DFT results

## baddeleyite-type hafnia, substitutional silicon impurity at the hafnium site adjacent to a substitutional calcium impurity at the hafnium site (Si_Hf–Ca_Hf), charge -1, spin 1/2, about C1 symmetry, nucleus: Hf with 7 O at 2.02 to 2.33 Å, 3.54 Å from the atom with the most spin
DD-PBE0 on HSE06 geometries results
remark: this charge is never the stable one
integrated spin magnetization in the atom's Voronoi volume: -0.001 electrons